First-principles data

CaY3Bi4 (P2/c) | HSEsol | mean density of states in a window of roughly ±0.4 eV centred on EF 0.339 states/eV per atom
ScHfIrCu (F-43m), Ti at the Hf position (TiHf), substitution level 1/8 | DFT-LDA | mean density of states in a window of roughly ±0.4 eV centred on EF 0.687 states/eV per atom
TaW2B4 (Immm), neutral B monovacancy (VB) (9-fold site), supercell of 35 atoms | HSE06 hybrid DFT | mean density of states in a window of roughly ±0.4 eV centred on EF 0.242 states/eV per atom
In5Ga3Sb8 (P1), Sn substituting for Ga (site 3 of 3), 1 in 6 | r2SCAN+D3(BJ)-ATM | theoretical energy gap between occupied and unoccupied states 0.000 eV
MgHgSe2 (Pmn21), Sb at the Se position (SbSe) (next to 1 Hg and 3 Mg), substitution level 1/16 | HSE06 hybrid DFT (remark: doubtful: it includes the strain energy of another functional's geometry) | ΔE_sub 3.20 eV
Ti2Ge (I4/mmm) | TM | mean density of states in a window of roughly ±0.2 eV centred on EF 0.977 states/eV per atom
CsCl-type LaAg (Pm-3m), (110)-oriented surface, 15.9 Å thick film | MACE-MPA-0 (machine-learned potential) | γ_surf 0.71 J m-2
ZrTi5Fe4Cu2 (I4/mmm) | DFT (PBEsol) | volume per atom 13.4 Å^3/atom
Ti3SnC (P4/mbm), (100)-oriented surface, 5.9 Å thick film | HSE06 hybrid DFT | theoretical electronic band gap 0.00 eV
Ag3Al (R-3m) | DFT-LDA | mean density of states in a window of roughly ±0.2 eV centred on EF 0.299 states/eV per atom
HfRh3Ge2 (P63/mmc) | rMS-RPBEl | mean density of states in a window of roughly ±0.4 eV centred on EF 0.309 states/eV per atom
SrCaNiZn (R3m) | MACE-MPA-0 (machine-learned potential) | frequency of the lowest Γ-point optical mode (negative values denote imaginary frequencies) 85.92 cm⁻¹